Compound  System  Method  Remark  Si 2p binding energy shift with respect to the same atom without the defect [eV]
nitrogen-containing SiO₂ on the ±(0001) surfaces of 4H-SiC  Si atom (bonded to 1 H at 1.48 Å and 3 C at 1.87 to 1.88 Å; bonded to the added H; 0.8 Å into the 4H-SiC from the interface at the Si face (0001) of 4H-SiC) at interstitial H (charge -1; 0.7 Å into the amorphous SiO2 from the interface at the Si face (0001) of 4H-SiC) in a stack  r2SCAN ΔSCF on HSE06 geometries  atoms' shifts narrowly missed their lab check; one small model of the interface; the frozen core made Si's shifts 12% too large in test molecules  -0.62